Calculated properties

Within r2SCAN+rVV10, Fe at the Sn position (Fe_{Sn}) in Sc2TiSnN (P4/mmm, no. 123) (12.5% Fe) (remark: doubtful: the cells may be in different spin or electronic states, so their differences needn't come from the stated change) is found to have a mean density of states in a window of roughly ±0.4 eV centred on EF of 0.608 states/eV per atom.

Within optB86b-vdW, Mg2Pd8Zn (P4/mmm, no. 123) (remark: doubtful: it includes the strain energy of another functional's geometry) is found to have a ΔEf of -0.36 eV per atom.

A neutral C vacancy (V_{C}) (2-fold site) in PbC4O4 (I4_1/amd, no. 141) (36-atom cell, from the pure elements) was studied in r2SCAN, where its defect formation enthalpy ΔHf equals 1.72 eV.

ordered CoSbTe0.5S0.5 (P2_1, no. 4) was studied in MACE-MPA-0 (machine-learned potential), where its V/N equals 19.2 Å^3/atom.

Within PBEsol, the (001) face of anti-rutile Ti2N (7.5 Å film) is found to have a surface energy per unit area of 3.01 J/m2.

Within optB86b-vdW, a sheet of ZrBrCl (remark: doubtful) is found to have an electron affinity (EA) of 3.24 eV.

Within r2SCAN, WCo8 (I4/mmm) is found to have a mean density of states in a window of roughly ±0.2 eV centred on EF of 1.083 states/eV per atom, a spin polarization near the Fermi level of -57.51 % and a largest atomic spin magnetic moment of 1.605 Bohr magnetons.

A neutral In vacancy (V_{In}) in Zr3Au2In (P4/mmm, no. 123) (24-atom cell, from the pure elements) was studied in HSE06 (remark: doubtful: it includes the strain energy of another functional's geometry), where its defect formation enthalpy ΔHf equals 3.04 eV.

Within PET-OMat-S+D3(BJ) (machine-learned potential), a neutral As-on-In antisite (site 1 of 2) in In4Ga2P3As3 (P-4m2) (24-atom cell, from the pure elements) is found to have a defect formation enthalpy ΔHf of 1.59 eV.

Within HISS, the (100) surface of Cd2Zn3S4Se (Imm2) (7.9 Å film) is found to have an IP of 6.85 eV.

The (001) face of LaNiCu2 (P-1, no. 2) (12.0 Å film) was studied in PBEsol, where its surface energy per unit area equals 1.34 J/m2.

Within MACE-MPA-0 (machine-learned potential), CrRh8 (I4/mmm, no. 139) is found to have a Voigt–Reuss–Hill shear modulus of 144.8 GPa, a Young's modulus (Voigt–Reuss–Hill average) of 370.3 GPa, an elastic stiffness coefficient c11 of 484.5 GPa, an elastic stiffness coefficient c12 of 140.2 GPa, an elastic stiffness coefficient c13 of 209.8 GPa and an elastic stiffness coefficient c33 of 421.3 GPa.

Within HSE06, a neutral O vacancy (V_{O}) (site 4 of 4) in Eu3GaO6 (Cmc2_1, no. 36) (40-atom cell) is found to have a calculated widest gap in the density of states around EF of 2.747 eV, a calculated energy separation between the highest filled and lowest empty states of 0.050 eV, a total magnetic moment per cell of 74 Bohr magnetons and a largest atomic spin magnetic moment of 6.276 Bohr magnetons.

Within HSE06, ordered PbCdS1.5Te0.5 (Cm, no. 8) is found to have a V/N of 26.3 Å^3/atom.

Within WC, a neutral H interstitial defect (H_{i}) in YZr5N6 (C2/m, no. 12) (36-atom cell, from the pure elements) (remark: doubtful: it includes the strain energy of another functional's geometry) is found to have a defect formation enthalpy ΔHf of 1.10 eV.

Within HSE06, the (110) face of MgPtAs (F-43m, no. 216) (12.8 Å film) is found to have a mean density of states in a window of roughly ±0.2 eV centred on EF of 0.355 states/eV per atom.